Calculated properties

With PBE, we obtain for Sr2Zr2SSe5 in Amm2 (remark: doubtful) an average DOS within approximately ±0.2 eV of the Fermi level of 0.140 states/eV per atom.